Computed values

* AgCu<sub>5</sub>Ba<sub>4</sub> in Amm2, No. 38, (001) slab: GGA-PBEsol surface energy 0.27 J/m²
* NbTl<sub>3</sub>S<sub>4</sub> in Pnma, No. 62: r2SCAN+rVV10 shear modulus 7 GPa, Young's modulus 19 GPa
* H<sub>6</sub>Si<sub>2</sub>C<sub>2</sub>O<sub>3</sub> in C2, No. 5: r2SCAN+rVV10 bulk modulus 13 GPa
* Mg<sub>4</sub>LiK<sub>3</sub>Te<sub>4</sub>Cl<sub>4</sub> in P-43m, No. 215: r2SCAN+rVV10 density 2.96 g/cm³, energy above competing phases 43 meV/atom, cohesive energy 3.27 eV/atom
* BeMgS<sub>2</sub> in I-42d, No. 122: r2SCAN+rVV10 theoretical band gap 3.57 eV
* Ga<sub>10</sub>Mg<sub>3</sub>Ge<sub>3</sub>P<sub>16</sub> in P-43n, No. 218: derived from HSE06, and from the study of doping limits (r2SCAN, against HSE06's band edges) span between the two doping limits 0.66 eV
* Ba<sub>5</sub>P<sub>3</sub> in Pnma, No. 62, (001) slab: r²SCAN (remark: on (001), C next to Ba, H to P) energy of CH4's fragments side by side in r2SCAN 0.54 eV
* La3MgN in Pm-3m: r2SCAN+rVV10 shear modulus 37 GPa, Young's modulus 91 GPa
* Cs<sub>4</sub>GeO<sub>4</sub> in C2/c, No. 15: HSE06 formation energy -1.58 eV per atom
* PbPtY in P-62m, No. 189: GGA-PBEsol formation energy -0.87 eV per atom
* GaNaSe<sub>2</sub> in Pna2<sub>1</sub>, No. 33, (010) slab: r2SCAN+rVV10 surface energy 0.46 J/m²
* Mn3CoN in Pm-3m: r²SCAN bulk modulus 140 GPa
* TlGaO2 in P21/m: r²SCAN formation energy -1.52 eV per atom
* V<sub>3</sub>Be<sub>3</sub>Li<sub>4</sub>O<sub>12</sub>Cl in P-43n, No. 218: r2SCANh volume 12.4 Å³ per atom
* TlFeCO<sub>6</sub>Se in P1, No. 1: r2SCAN+U+rVV10 magnetic moment 0.00 μB per atom
* Ca3Nb4O12F2 in C2/c: HSE06 theoretical least direct gap 5.37 eV, theoretical band gap with spin-orbit coupling 5.31 eV